Calculated properties

Pt4Zr2S6AsSe5 (P3m1, trigonal), middle dopant pair; PET-OMAD-S (machine-learned potential) (remark: doubtful: it includes the strain energy of another functional's geometry); pair interaction energy E_int (negative values indicate attraction): -0.045 eV
MnFe4Si7 (C2/m, monoclinic), long dopant–dopant distance; rVV10 (remark: doubtful: it includes the strain energy of another functional's geometry); pair interaction energy E_int (negative values indicate attraction): -0.173 eV
WCo6Mn6Ge5 (Cm, monoclinic), dopants close together; AM05 (remark: doubtful: it includes the strain energy of another functional's geometry); pair interaction energy E_int (negative values indicate attraction): -0.594 eV
Al7Ga6Sr2Si (Immm, orthorhombic), dopants close together; r2SCAN+SOC (remark: doubtful: it includes the strain energy of another functional's geometry); pair interaction energy E_int (negative values indicate attraction): 0.220 eV
CoPt3Ni2Al5Cd (C2/m), close pair; HISS (remark: not the ground state; doubtful: it includes the strain energy of another functional's geometry); pair interaction energy E_int (negative values indicate attraction): -0.029 eV
Ag4Zn2Sn2S2Te5I (P1), middle pair; rVV10+U (remark: doubtful: it includes the strain energy of another functional's geometry); pair interaction energy E_int (negative values indicate attraction): -0.108 eV
GaAl4B7P12 (P3m1, trigonal), middle dopant pair; WC (remark: doubtful: it includes the strain energy of another functional's geometry); pair interaction energy E_int (negative values indicate attraction): -0.581 eV
ReMg7P4N12 (P1, triclinic), middle dopant pair; PBEsol (remark: doubtful: two programs disagree under PBEsol); pair interaction energy E_int (negative values indicate attraction): -2.956 eV
Nb8ReN9 (Cm), middle pair; PBEsol (remark: doubtful: the cell, or its vacuum, may be too small for this result); pair interaction energy E_int (negative values indicate attraction): 0.202 eV
AuZn4P7 (P1, triclinic), middle dopant pair; r2SCAN (remark: doubtful: the reference from which the result counts may be unsound); pair interaction energy E_int (negative values indicate attraction): -0.455 eV
BeSe8 (P1, triclinic), middle dopant pair; PET-OMat-S+D3(BJ) (machine-learned potential); pair interaction energy E_int (negative values indicate attraction): -0.822 eV
Ag15Pt19Zn2 (Cm, monoclinic), long dopant–dopant distance; PBEsol (remark: doubtful: the cell, or its vacuum, may be too small for this result); pair interaction energy E_int (negative values indicate attraction): -0.135 eV
Al12Ga9In3Ge2As22 (P1, triclinic), dopants close together; r2SCAN (remark: doubtful: the reference from which the result counts may be unsound); pair interaction energy E_int (negative values indicate attraction): -0.401 eV
Al28In7As12S2Sb21 (P1, triclinic), long dopant–dopant distance; r2SCAN+SOC (remark: doubtful: it includes the strain energy of another functional's geometry); pair interaction energy E_int (negative values indicate attraction): 0.077 eV
Ga9TeSe5S3 (P31m, trigonal), dopants close together; MACE-MPA-0 (machine-learned potential) (remark: doubtful: it includes the strain energy of another functional's geometry); pair interaction energy E_int (negative values indicate attraction): 0.045 eV
Ni2Ba6SiO7 (P1, triclinic), long dopant–dopant distance; r2SCAN0 (remark: doubtful: it includes the strain energy of another functional's geometry); pair interaction energy E_int (negative values indicate attraction): -4.757 eV